Calculations on orthorhombic RhSb (Pnma, No. 62) (r2SCAN-relaxed structure, b < a < c) with HSE06 + Boltzmann transport with a constant mean free path (remark: not checked against measurements) yield a transverse orbital magnetoresistance Δρ/ρ at Bλ = 100 T nm (averaged over three axes) of 1.4 %, a transverse orbital magnetoresistance Δρ/ρ at Bλ = 1000 T nm (averaged over three axes) of 39 %, an orbital LMR at B × MFP = 100 T nm (mean of three axes) of 0.53 % and an orbital LMR at B × MFP = 1000 T nm (mean of three axes) of 10 %.
With r2SCAN with spin–orbit coupling + Boltzmann transport with a constant mean free path, we obtain for tetragonal BiPb₃Pt (P4₂/mnm, No. 136) (r²SCAN geometry) (remark: not checked against measurements; without dispersion, so weakly bound layers or chains may lie too far apart) a transverse orbital magnetoresistance Δρ/ρ at Bλ = 100 T nm (averaged over three axes) of 4.2 %, a transverse orbital magnetoresistance Δρ/ρ at Bλ = 1000 T nm (averaged over three axes) of 84 %, an orbital LMR at B × MFP = 100 T nm (mean of three axes) of 1.7 % and an orbital LMR at B × MFP = 1000 T nm (mean of three axes) of 23 %.